formula, space group, case, functional, result
rhombohedral Sm4Fe3B6, R-3m, -, DFT (PBE), unit cell dimension a 5.366 Å; lattice parameter c 22.38 Å
orthorhombic TiTaW6, Pmmm, under biaxial strain of -0.8% in the (001) plane, r2SCAN meta-GGA, unit cell dimension a 3.157 Å; b-axis length 6.299 Å; lattice parameter c 6.440 Å; crystallographic density D_x 17.27 g/cm^3; avg. NN distance r_NN 2.739 Å; d_min(W–first shell) 2.727 Å
Hf2ZrC2N, I4mm, -, DFT (PBE), unit cell dimension a 3.275 Å; lattice parameter c 13.91 Å; crystallographic density D_x 10.83 g/cm^3; avg. NN distance r_NN 2.294 Å
trigonal Ge2SiC, P3m1, at 4 gigapascals, r2SCAN meta-GGA, unit cell dimension a 3.647 Å; lattice parameter c 11.87 Å; crystallographic density D_x 4.501 g/cm^3; avg. NN distance r_NN 2.108 Å; d_min(Ge–first shell) 1.943 Å; largest Ge–ligand distance in the first coordination shell 2.390 Å
ZrTi6N7, C2/m, -0.75% biaxial strain in the (001) plane, DFT (PBEsol), unit cell dimension a 9.914 Å; b-axis length 2.994 Å; lattice parameter c 9.087 Å; crystallographic density D_x 5.895 g/cm^3; avg. NN distance r_NN 2.085 Å; d_min(Zr–first shell) 2.192 Å
orthorhombic Fe5Ni, Cmmm, -, DFT (PBEsol), unit cell dimension a 2.812 Å; b-axis length 3.921 Å; lattice parameter c 11.79 Å; crystallographic density D_x 8.633 g/cm^3; avg. NN distance r_NN 2.410 Å; d_min(Ni–first shell) 2.408 Å
CuPt-ordered GaAlAs2, -, -, r2SCAN meta-GGA, unit cell dimension a 4.012 Å; lattice parameter c 19.65 Å; crystallographic density D_x 4.485 g/cm^3; avg. NN distance r_NN 2.455 Å
rhombohedral Ge3Si3N8, R3, under biaxial strain of -1.2% in the (0001) plane, DFT (PBE), unit cell dimension a 9.323 Å; lattice parameter c 5.831 Å; crystallographic density D_x 4.701 g/cm^3; avg. NN distance r_NN 1.764 Å; d_min(Si–first shell) 1.734 Å; largest Si–ligand distance in the first coordination shell 1.781 Å
tetragonal Sr2HfTiO6, I4/m, -, DFT (PBEsol), unit cell dimension a 5.600 Å; lattice parameter c 8.042 Å; crystallographic density D_x 6.551 g/cm^3; avg. NN distance r_NN 2.098 Å; d_min(Hf–first shell) 2.057 Å; largest Hf–ligand distance in the first coordination shell 2.058 Å
hexagonal Cs3NbAl2C3, P-62m, -, DFT (PBE), unit cell dimension a 6.173 Å; lattice parameter c 6.226 Å; crystallographic density D_x 4.701 g/cm^3; avg. NN distance r_NN 2.553 Å
orthorhombic W3O8, Cmmm, under biaxial strain of +0.75% in the (001) plane, DFT (PBE), unit cell dimension a 6.592 Å; b-axis length 10.37 Å; lattice parameter c 3.810 Å; crystallographic density D_x 8.669 g/cm^3; avg. NN distance r_NN 1.926 Å; d_min(W–first shell) 1.905 Å
orthorhombic PrNi2Cu4Tl6, Cmm2, -, DFT (PBE), unit cell dimension a 5.602 Å; b-axis length 9.644 Å; lattice parameter c 9.335 Å